Simulation summary

Formula, Symmetry, System, Functional, Remark, Result
MgHfPtPd(1 1 0) slab, F-43m, 9.1 Å slab, r2SCAN+SOC, doubtful, density of states N(E) averaged over approximately E_F ± 0.2 eV 0.588 states/eV per atom
MgZnSi2O6(0 0 1) slab, C2/c, 5.0 Å slab, HISS, -, electron affinity 2.20 eV
CoPd2Ni4, R3m, "(11-20) surface, 5.1 Å film", GGA-PBEsol, -, surface energy 2.23 J/m2
CoPt6Sn, P4/mmm, "neutral Pt monovacancy (V_Pt) (next to 2 Co, 8 Pt and 2 Sn), 32 atoms per supercell, pure elements as reference", r²SCAN, -, formation energy 0.95 eV
Co2Ag(10-11) slab, P-3m1, 4.5 Å slab, r²SCAN, -, avg. NN distance r_NN 2.440 angstrom; separation of the film's two opposite outermost atomic planes 2.915 angstrom; closest atom–atom distance 2.319 angstrom
Zr2Pt3Se10, P-3m1, -, MVS, -, density of states N(E) averaged over approximately E_F ± 0.4 eV 0.105 states/eV per atom
In2GaSe2S, P3m1, "neutral S-on-Ga antisite (site 1 of 2), 36-atom cell, from the pure elements", HSE06+D3(BJ), doubtful: it includes the strain energy of another functional's geometry, formation energy 2.60 eV
Zr6GeSb2, P-62m, -, HSE, -, calculated band gap E_g 0.00 eV
Pb2Sn2SeTe3(10-10) slab, R-3m, 6.4 Å slab, GGA-PBEsol, -, electron affinity 4.28 eV
Rb2TaF2Br4, C2/m, "(110) surface, 17.8 Å film", HSE03+SOC, doubtful: it includes the strain energy of another functional's geometry, surface energy 0.04 J/m2
RhSbSe4, C2/m, "two-dimensional structure, 1L", HSE06+D3, -, avg. NN distance r_NN 2.506 angstrom; vertical distance between the top and bottom atoms 2.986 angstrom; lattice constant a 3.709 angstrom; b 6.395 angstrom
Pd2Se3, -, "neutral Pd monovacancy (V_Pd) in a sheet, 20-atom supercell", HLE16, -, maximum atom-resolved spin moment 0.323 μB
As3Se4, R-3m, "two-dimensional structure, N = 2 layers", LDA, -, calculated band gap E_g 0.00 eV
Sc3VO7, C2221, "Mo dopant on a vanadium site (Mo_V), on 1 of 4 sublattice sites", r²SCAN, -, lattice constant a 7.147 angstrom; b 9.834 angstrom; c lattice constant 6.933 angstrom; mean distance between the dopant and its 6 nearest neighbours 1.893 angstrom; atomic volume change ΔΩ/Ω_0 1.440 %
CuSO3, C2/m, "N substituting for O (2-fold site), 1 in 18", rVV10, -, net spin magnetic moment per cell 1 μB; maximum atom-resolved spin moment 0.511 μB
LaRu2Si2N(1 0 0) slab, I4/mmm, 6.1 Å slab, r2SCAN+SOC, -, calculated band gap E_g 0.00 eV
CsMg4PAs2, P4/mmm, "neutral P self-interstitial (P_i), 32 atoms per supercell, pure elements as reference", PET-OMat-S (machine-learned potential), -, formation energy 1.62 eV
Ti2V2GeSi, P4mm, "Nb dopant on a vanadium site (Nb_V), on 1 of 8 sublattice sites", r2SCAN+SOC, -, density of states N(E) averaged over approximately E_F ± 0.4 eV 0.552 states/eV per atom
wurtz-kesterite Ag2ZnSiS4, -, "Sb dopant on a S site (Sb_S) (site 2 of 4), on 1 of 16 sublattice sites", r2SCAN+D3(BJ)-ATM, -, net spin magnetic moment per cell 1 μB; maximum atom-resolved spin moment 0.248 μB
W2Ru3Co3, P-6m2, -, r²SCAN, -, density of states N(E) averaged over approximately E_F ± 0.4 eV 0.813 states/eV per atom
Sr2IrAuC, P4/mmm, "K dopant on a Sr site (K_Sr), on 1 of 12 sublattice sites", HSE, -, substitution energy E_sub 1.69 eV
HfTi2TaN4, P3m1, -, r2SCAN+D3(BJ), -, formation energy from the elements -1.75 eV atom⁻¹
Nb2IrSi2, C2/m, -, r²SCAN, -, lattice constant a 10.04 angstrom; b 3.792 angstrom; c lattice constant 9.167 angstrom
Hf4ZrS10, P-3m1, "Nb dopant on a Hf site (Nb_Hf) (site 1 of 2), on 1 of 12 sublattice sites", vdW-DF-C09, "doubtful: the moment doesn't fit the electron count, so bands are partly filled on this k-mesh", net spin magnetic moment per cell 0.625 μB; maximum atom-resolved spin moment 0.358 μB
Cu3TaNbO8, P1, -, r²SCAN, not the ground state, formation energy from the elements -1.93 eV atom⁻¹
IrNiCu2, P4mm, "(110) surface, 3.7 Å film", LDA, -, net spin moment 0.20 μB/atom
Sc2Pd2Ga, Immm, -, r²SCAN, -, calculated band gap E_g 0.00 eV
RbBrF2(11-20) slab, R-3m, 6.8 Å slab, HSE, -, ionisation energy 6.76 eV
CaMg8Al4, C2/m, "neutral Ca-on-Al antisite, 26-atom cell", LDA, -, density of states N(E) averaged over approximately E_F ± 0.4 eV 0.398 states/eV per atom
Zr2Cu(1 1 0) slab, I4/mmm, 4.5 Å slab, GGA-PBEsol, -, density of states N(E) averaged over approximately E_F ± 0.2 eV 1.569 states/eV per atom
Ta3Mo, P4/nmm, -, LDA, doubtful: it includes the strain energy of another functional's geometry, formation energy from the elements -0.09 eV atom⁻¹
CaZn2Al2, P4/nmm, -, r2SCAN+D3(BJ), -, V/N 18.8 Å^3/atom